Calculated properties

Calculations on the AuSiY (10-10) surface (P-62m, #189) (thickness t = 12.0 Å) with HSE12 yield a calculated bandgap energy of 0.00 eV.
Calculations on Li2La4AgAuO4Se4 (I-42m) with r²SCAN yield an effective mass of electrons of 0.32 m_e.
Calculations on sulfur at the oxygen position (S_O) (site 2 of 4) in Cu4In3O8Sc (P2/m, #10) (1/16 substitution) with DSH yield a calculated largest energy gap near the Fermi level of 2.630 eV and a calculated energy gap between occupied and unoccupied states of 2.630 eV.
With N12, we obtain for the (11-20) surface of LaAuGe (P-6m2) (11.0 Å film) (remark: doubtful: it includes the strain energy of another functional's geometry) a surface energy of 1.06 J/m2.
Calculations on Mg9LaGa3 (P-1) with r²SCAN yield a cell parameter a of 5.730 Å, a b lattice parameter of 7.543 Å and a cell parameter along the c axis of 7.563 Å.
With PET-OMat-S (machine-learned potential), we obtain for Pb5Se2Te3 (I4/mmm) a formation energy per atom of -0.46 eV per atom.
Calculations on B18SbY8 (C2/m, #12) (dopants on nearby sites) with GGA-PBEsol yield a density of states N(E) averaged over approximately EF ± 0.4 eV of 0.269 states/eV per atom.
Calculations on the ordered Rb0.5Li0.5Br (100) surface (Immm, #71) (thickness t = 4.3 Å) with HSE yield a surface energy of 0.13 J/m2.
Calculations on the Au2Cu3In (10-10) surface (P-62m, #189) (thickness t = 17.0 Å) with HSE03 yield a calculated bandgap energy of 0.00 eV.
Calculations on hafnium at the yttrium position (Hf_Y) in LiYF4 (YLF) (I41/a, #88) (1/4 substitution) with TASK yield a total magnetic moment per cell of 0.999 Bohr magnetons and a maximum local spin moment of 0.817 Bohr magnetons.
Calculations on Pd2CuSn (P4/mmm) with SOGGA yield a density of states N(E) averaged over approximately EF ± 0.4 eV of 0.481 states/eV per atom.
Calculations on a sheet of WSSe (Pnma) (3 layers) with r2SCAN+D3(BJ) yield an energy of cleavage of 0.48 J/m2.
Calculations on BiCuSr (R3m, #160) with GGA-PBEsol yield a wavenumber of the lowest-lying optical phonon at the Brillouin zone centre (negative if imaginary) of 45.30 cm⁻¹.
Calculations on ordered Na2Mg0.5Zn0.5Cl2Br2 (Immm, #71) with DD-r2SCANH yield a calculated bandgap energy of 6.49 eV.
Calculations on the ordered In0.75Ga0.25P0.25Sb0.75 (010) surface (Cm, #8) (thickness t = 6.6 Å) with GGA-PBEsol yield an electron affinity χ of 4.59 eV.
With AM05, we obtain for Rh2AgSn2 (P4/mbm) (remark: doubtful: it includes the strain energy of another functional's geometry) a formation energy per atom of -0.31 eV per atom.
Calculations on La6Ru2Zn (C2/m) with GGA-PBEsol yield a density of states N(E) averaged over approximately EF ± 0.4 eV of 0.980 states/eV per atom.
Calculations on BaO6SnSrTi (F-43m, #216) with GGA-PBEsol yield a mean electronic dielectric constant ε∞ of 5.127, a n_avg (long-wavelength limit, mean over directions) of 2.264 and a birefringence (ne − no) of 0.000.
With r2SCAN+SOC, we obtain for the Mo4Nb4W3 (110) surface (C2/m, #12) (thickness t = 4.4 Å) a workfunction of 4.22 eV.
Calculations on AgRh5Se8 (F-43m, #216) with HSE yield a formation energy per atom of -0.52 eV per atom.
Calculations on a neutral titanium-on-hafnium antisite defect (Ti_Hf) (site 1 of 3) in C7Hf5Ti2 (P-1, #2) (42-atom supercell) with HSE yield a density of states N(E) averaged over approximately EF ± 0.4 eV of 0.101 states/eV per atom.
Calculations on the C4MoTi4 (100) surface (I4/m, #87) (thickness t = 6.8 Å) with HSE yield a density of states N(E) averaged over approximately EF ± 0.2 eV of 0.319 states/eV per atom.
With GGA-PBEsol, we obtain for CoFe2Mn2NiPd2 (Fmmm, #69) a volume of 12.5 Å3/atom.
With r²SCAN, we obtain for Au5Cu3Sn8 (P3m1) a density of states N(E) averaged over approximately EF ± 0.4 eV of 0.326 states/eV per atom.
With DFT-LDA, we obtain for the (110) surface of Ag7Al3 (Pmm2) (7.1 Å film) a workfunction of 4.66 eV.
Calculations on the F3InMn (100) surface (C2/m, #12) (thickness t = 16.2 Å) with HISS (remark: not the ground state) yield a maximum local spin moment of 4.417 Bohr magnetons.
Calculations on the CoCu2Sc3 (010) surface (Cmmm, #65) (thickness t = 20.2 Å) with HSE12s yield a calculated bandgap energy of 0.00 eV.
Calculations on the ordered Hg0.25Zn0.75S0.25Se0.75 (010) surface (Cm, #8) (thickness t = 6.0 Å) with HSE yield an average nearest-neighbor distance ⟨dNN⟩ of 2.388 Å, an extent of the slab's atomic coordinates along the surface normal of 4.606 Å and a minimum interatomic distance of 2.275 Å.
Calculations on Ag2BaInSe4 (I-42m, #121) with GGA-PBEsol (remark: doubtful: the average over energy may be far from the value at the Fermi level itself, and can even change the other way) yield a density of states N(E) averaged over approximately EF ± 0.4 eV of 0.265 states/eV per atom.
With r²SCAN, we obtain for AsGaNa (C2/m, #12) a cell parameter a of 9.752 Å, a b lattice parameter of 4.005 Å and a cell parameter along the c axis of 7.217 Å.
Calculations on ordered Mg0.5Cd0.25Hg0.25Se (P3m1, #156) with MACE-MPA-0 (machine-learned potential) yield a volume of 28.9 Å3/atom.
Calculations on CuAl2-type NiTa2 (I4/mcm, #140) with MN15-L yield a density of states N(E) averaged over approximately EF ± 0.4 eV of 0.879 states/eV per atom.